| formula | space group | method | shear modulus [GPa] | Young's modulus [GPa] | Poisson ratio | density [g/cm³] | hydrostatic bulk modulus [GPa] | universal anisotropy index |
|---|---|---|---|---|---|---|---|---|
| Ca3Pt4Ga2 | C2/m, #12 | DFT-r2SCAN | 32.5 | 86.9 | 0.34 | 9.16 | 85.0 | 0.60 |
| La2Pd2Si | Immm, #71 | DFT-r2SCAN | 27.6 | 75.4 | 0.36 | 7.73 | 92.6 | 0.58 |
| BiMgMnO6 | P-1 | DFT-r2SCAN | 65.5 | 168 | 0.28 | 6.31 | 119 | 0.69 |
| FeScIn2O6 | R3 | r2SCAN+U | 77.2 | 203 | 0.32 | 6.00 | 182 | 0.14 |
| Nb2Ni7 | C2/m | DFT-r2SCAN | 91.8 | 244 | 0.33 | 9.27 | 236 | 1.8 |
| Cs2Pb(NO3)2Cl2 | I4_1/amd, #141 | DFT-r2SCAN | 9.8 | 25.8 | 0.32 | 4.14 | 23.0 | 0.97 |
| BaSrGa2Si2 | P-3m1 | DFT-r2SCAN | 45.4 | 107 | 0.18 | 4.60 | 54.2 | 0.19 |
| ZrTaAu | P4/nmm, #129 | DFT-r2SCAN | 59.7 | 159 | 0.33 | 13.5 | 157 | 0.27 |